With r2SCAN, of the electrons alone, at long wavelengths, we obtain for AgC2N3 (P3121) a double refraction of 0.641 and a refractive index of 1.960.
With r2SCAN, of the electrons alone, at long wavelengths, we obtain for LaPbLiSe3 (Imm2) a double refraction of 0.384 and a refractive index of 2.870.
Calculations on SnZnSe2 (R3m) with r2SCAN, of the electrons alone, at long wavelengths yield a double refraction of 0.173 and a refractive index of 3.001.
Calculations on ZnAs2O3Cl2 (Pnma) with r2SCAN, of the electrons alone, at long wavelengths yield a double refraction of 0.117 and a refractive index of 1.933.
With r2SCAN, of the electrons alone, at long wavelengths, we obtain for HgTl2GeSe4 (I-42m) a double refraction of 0.200 and a refractive index of 3.032.
With HSE06, of the electrons alone, at long wavelengths, we obtain for Li2CuBN2 (P42/mnm) a double refraction of 0.118 and a refractive index of 2.200.
With r2SCAN, of the electrons alone, we obtain for HgTl2Br4 (Pbam) a double refraction of 0.089 and a refractive index of 2.182.
With HSE06, of the electrons alone, at long wavelengths, we obtain for Tl2CO3 (C2/m) a double refraction of 0.155 and a refractive index of 1.850.
With HSE06, of the electrons alone, at long wavelengths, we obtain for GaBiO3 (Cmcm) a double refraction of 0.345 and a refractive index of 2.350.
With HSE06, of the electrons alone, at long wavelengths, we obtain for Th2BeO4Se (Pbcm) a double refraction of 0.052 and a refractive index of 2.309.
With r2SCAN, of the electrons alone, we obtain for Ra2SrCl6 (I4/mmm) a double refraction of 0.007 and a refractive index of 1.665.
With r2SCAN, of the electrons alone, at long wavelengths, we obtain for Al2NaKSe4 (C2) a double refraction of 0.188 and a refractive index of 2.030.
With r2SCAN, of the electrons alone, at long wavelengths, we obtain for TlAgSe (F-43m) a double refraction of 0.000 and a refractive index of 4.882.
With r2SCAN, of the electrons alone, at long wavelengths, we obtain for BiSrK (P4/nmm) a double refraction of 0.203 and a refractive index of 2.469.
With r2SCAN, of the electrons alone, at long wavelengths, we obtain for Cu4HfS4 (I-42m) a double refraction of 0.037 and a refractive index of 2.786.
With r2SCAN, of the electrons alone, at long wavelengths, we obtain for Bi2GeTe4 (R-3m) a double refraction of 1.071 and a refractive index of 5.428.
With r2SCAN, of the electrons alone, at long wavelengths, we obtain for Ca3Li2Ge2Te6 (R-3m) a double refraction of 0.464 and a refractive index of 3.062.
With r2SCAN, of the electrons alone, at long wavelengths, we obtain for MgCa2N2 (Cmc21) a double refraction of 0.088 and a refractive index of 2.365.
Calculations on CaV2O6 (C2/m) with r2SCAN, of the electrons alone yield a double refraction of 0.241 and a refractive index of 1.982.
With r2SCAN, of the electrons alone, at long wavelengths, we obtain for HfNF (Pmmn) a double refraction of 0.770 and a refractive index of 2.256.
With r2SCAN, of the electrons alone, at long wavelengths, we obtain for Cd3I4Br2 (Pmmn) a double refraction of 0.134 and a refractive index of 2.123.
With HSE06, of the electrons alone, at long wavelengths, we obtain for ZnRa2F6 (Fm-3m) a double refraction of 0.000 and a refractive index of 1.560.
Calculations on rhombohedral KIO3 (R3m) with HSE06, of the electrons alone, at long wavelengths yield a double refraction of 0.122 and a refractive index of 1.741. Measurements on KIO3 (triclinic, P1) find a refractive index of 1.828 (single crystal, at 500 nm, middle principal value).
With r2SCAN, of the electrons alone, at long wavelengths, we obtain for BiLiSe2 (R-3m) a double refraction of 0.573 and a refractive index of 3.276.
With HSE06, of the electrons alone, at long wavelengths, we obtain for Ti2LuLiO6 (R3) a double refraction of 0.177 and a refractive index of 2.033.
Calculations on HgSO4 (Pmn21) with HSE06, of the electrons alone, at long wavelengths yield a double refraction of 0.121 and a refractive index of 1.791. As measured, it has a refractive index of 1.81 (at 589 nm, middle principal value).
With r2SCAN, of the electrons alone, at long wavelengths, we obtain for Be2LiKF6 (C2/c) a double refraction of 0.007 and a refractive index of 1.391.
With r2SCAN, of the electrons alone, we obtain for BiTl2Br5 (Pnma) a double refraction of 0.156 and a refractive index of 2.339.
Calculations on RbCl5 (P63/mmc) with r2SCAN, of the electrons alone, at long wavelengths yield a double refraction of 1.261 and a refractive index of 1.995.
With r2SCAN, of the electrons alone, at long wavelengths, we obtain for LiGeI3 (R3c) a double refraction of 0.066 and a refractive index of 2.640.
Calculations on Rb2AgNbTe4 (Fddd) with r2SCAN, of the electrons alone, at long wavelengths yield a double refraction of 0.322 and a refractive index of 2.438.
With r2SCAN, of the electrons alone, at long wavelengths, we obtain for LiF a double refraction of 0.000 and a refractive index of 1.413. Measurements on it find a refractive index of 1.3915 (cubic, at 589 nm, 298 K).